Simulation summary

PET-OMat-S (machine-learned potential) gives Pb3CdSn2Te3Se3 (Amm2, #38) (remark: doubtful: the cell and its end members may not have kept one structure) an energy of mixing from Pb3CdSn2Te6 and Pb3CdSn2Se6 in the Cmmm structure of 18.88 meV/atom.
r2SCAN gives Pb3CdSn2Te4Se2 (Cmmm, #65) (remark: doubtful: it includes the strain energy of another functional's geometry) an energy of mixing from Pb3CdSn2Te6 and Pb3CdSn2Se6 in the Cmmm structure of 31.07 meV/atom.